First-principles data

The recoil ejection of OH from the surface of (-111) facet of monoclinic HfO2 with an added HBr loading of 0.8 per nm² on the formerly bare surface (COM kick to OH along the outward normal, E_recoil = 7.527 eV, 2 O-Hf bonds to slab, group's O at depth 1.11 Å from topmost atom, A_cell = 1.31 nm², T = 0 K, one run) was studied in r²SCAN molecular dynamics, where its mag. moment on the OH (atomic spheres, 5.97 fs) equals 0.00 μB, its mag. moment on the OH (atomic spheres, 12.69 fs) equals 0.00 μB, its mag. moment on the OH (atomic spheres, 20.54 fs) equals 0.00 μB, its mag. moment on the OH (atomic spheres, 29.46 fs) equals 0.00 μB, its mag. moment on the OH (atomic spheres, 41.46 fs) equals 0.43 μB and its mag. moment on the OH (atomic spheres, 54.62 fs) equals 0.50 μB.
Within r²SCAN with HSE06 band edges, a Sn dopant on an As site in luzonite AlAs4Ga3 (chemically ordered alloy, elemental reservoirs (Δμ_i = 0 for all species)) (remark: not checked against measurements) is found to have a defect formation energy with E_F halfway between the VBM and CBM of 1.90 eV and a preferred defect charge q with the electron chemical potential at mid-gap of -1 e.
Within DFT-r2SCAN, a Ga dangling bond (backed by three N) with added H near the interface of SiO2 on the polar faces of Al0.25Ga0.75N (0.6 Å into the Al0.25Ga0.75N from interface 1, the metal face, (0001), of Al0.25Ga0.75N against SiO2) (remark: one site in one model; a lower structure may be missing; not checked against measurements) is found to have a ΔE_rxn for passivation at E_F = (E_C + E_V)/2 of Al0.25Ga0.75N (molecular H2 reservoir, negative = exothermic) of -0.12 eV.
Within binary-encounter-Bethe (BEB) theory on G0W0 levels//ωB97X-D3(BJ), gaseous PtOF2 (name: difluorooxoplatinum) (remark: not checked against measurements) is found to have a total electron-impact ionization cross section at 100 eV of 9.29 Å², a total electron-impact ionization cross section at 200 eV of 8.25 Å², a total electron-impact ionization cross section at 500 eV of 5.33 Å² and a total electron-impact ionization cross section at 1000 eV of 3.37 Å².
An O atom (neighbours In at 2.09 Å (which has 6 O), In at 2.12 Å (6 O), In at 2.32 Å (6 O), In at 2.33 Å (5 O)) in amorphous InGaZnO_x (In/Ga/Zn molar ratio 3/2/1) (no defects, quench #8, broadening = 1 eV, energy calibrated to expt. ZnO peak) was studied in LAK with a full core hole on r²SCAN geometries (remark: not checked against measurements; a learned potential made the glass), where its O K-edge absorption cross section at the 1st of 3 peaks equals 1.04 Mb, its absolute height of the 2nd of 3 peaks in the oxygen K-edge absorption spectrum equals 0.73 Mb and its absolute height of the 3rd of 3 oxygen K-edge absorption peaks equals 0.33 Mb.
Within HSE06 on r²SCAN geometries, an O atom (bonded to 1 In and 2 Ga; 3.56 Å from the defect) at interstitial H (charge -1; as H on metal; nearest metals Ga at 1.7 Å, In at 1.8 Å, Zn at 3.0 Å, In at 3.0 Å and Zn at 3.1 Å) in amorphous In-Ga-Zn oxide (In:Ga:Zn = 2:1:2) (remark: such values missed their lab check; a learned potential made the glass; usually not the lowest form at this charge; includes a lasting rearrangement of the glass) is found to have a C_Q (e²qQ/h) of ¹⁷O of 5.63 MHz.
Within DD-PBE0, H interstitial in amorphous In-Ga-O (In:Ga = 2:1) (E_F at the CBM, referenced to ½H2) (remark: a learned potential made the glass; the activation energy is too high, to judge by measurements) is found to have a standard deviation over samples of the lowest formation energy plus long-range migration barrier, charge +1 of 0.10 eV.
Within DFT-HSE06, a defect pair of a Fe dopant on a Ga site and a Sn dopant on a Ga site in β-gallium sesquioxide (charge +1, spin 5/2, on the Ga site with 6 O at a mean 2.00 Å and the Ga site with 6 O at a mean 2.00 Å, about C1 symmetry, nucleus: O with 2 Ga at 1.84 to 1.94 Å and 1 Fe at 1.96 Å, 1.96 Å from the atom with the most spin) is found to have an oxygen-17 hyperfine interaction tensor eigenvalue closest to zero of -9.19 MHz, a principal component of A(¹⁷O) with the second-largest magnitude of -11.9 MHz, a largest-magnitude principal value of the ¹⁷O hyperfine tensor of -18.1 MHz and a core-polarization contribution to the ¹⁷O isotropic hyperfine coupling constant of 3.60 MHz.
One triplet O2 molecule in amorphous-phase CaMgSi2O6 (at one cell's bottleneck, in a ring of 1 Ca, 5 Si and 6 O atoms, centred 1.24 Å from the nearest atom of the undisturbed glass, closest contact O to Ca 2.34 Å) was studied in r²SCAN+rVV10 (remark: not checked against measurements; a learned potential made the glass; bonds of the glass change; the search can miss sites where the gas takes an electron or reacts; a lower path may be missing), where its permeation barrier (highest point on the lowest-barrier path through the glass, relative to the free gas) equals 2.30 eV, its diffusion activation energy E_D (maximum along the most favourable pathway through the glass, measured from the most stable site) equals 2.01 eV and its zero-point vibrational energy correction to the permeation barrier height equals 0.07 eV.
Al0.67Sc0.33N:Hf,C (rock salt, Hf cation fraction 4.17%, C anion fraction 4.17%) (stress-free, Al30Sc16Hf2C2N46 SQS supercell, one configuration) was studied in HSE06 on r²SCAN+rVV10 geometries (remark: the same calculation in r2SCAN+rVV10 missed its lab check), where its relative energy (wurtzite phase = 0) equals 109.2 meV per formula unit.
The reaction O-H* + ZrCp(NMe2)3 → O-Zr(C5H5)(NMe2)2* + HNMe2 (first ligand exchange) on Si(100)-(2×1), with one OH and one H on each dimer, and every OH on the same side of the row (1.18 nm² cell) was studied in r²SCAN+rVV10, where its zero-point correction to the adsorption energy of the unreacted molecule equals 0.02 eV and its zero-point energy correction to the reaction energy (separated reactants to separated products) equals 0.05 eV.
A defect pair of a Zn dopant on a Ga site and H at an interstitial site in 3C-gallium monophosphide (charge -1, spin 1/2, about Cs symmetry, nucleus: P with 1 H at 1.51 Å, 3 Ga at 2.34 to 2.58 Å and 1 Zn at 2.42 Å, 2.58 Å from the atom with the most spin) was studied in PBEsol on HSE06 geometries (remark: this charge is never the stable one), where its Voronoi spin population of the atom equals 0.099 electrons.